Calculations on SrMg2Pd (space group R3m) with SevenNet-l3i5 (machine-learned potential) (remark: without LO-TO splitting) yield a highest Γ-point phonon frequency of 283 cm^-1.
With AM05, we obtain for GaAlV₆ (space group Pm-3) (at the lattice parameters of V₆AlSn) a calculated Eg of 0.00 eV.
Calculations on AlNi₂Mg (space group P4/mmm) with DFT-HSE06 yield a calculated Eg of 0.00 eV.
Calculations on Mo₄NiNb₃ (space group P4/mmm) with DFT-PBEsol yield an average volume per atom of 15.5 Å^3/atom.
Calculations on Cu₄Ti₃Zr (space group P4mm) with TM (remark: doubtful: it includes the strain energy of another functional's geometry) yield a formation energy of -0.10 eV atom⁻¹.
With DFT-PBEsol, we obtain for Ag₂BaGe₃ (space group P6/mmm) a bulk elastic modulus of 67 GPa.
With DFT-r2SCAN, we obtain for Sn₄SiGe₃ (space group P3m1) a min. optical phonon freq. at Γ (imag. as negative) of 39.32 cm^-1.
With PET-OMat-S+D3(BJ) (machine-learned potential), we obtain for Bi₄Sb₂S₃ (space group P-3m1) (+2.25% equibiaxial strain in (0001)) an average volume per atom of 28.2 Å^3/atom.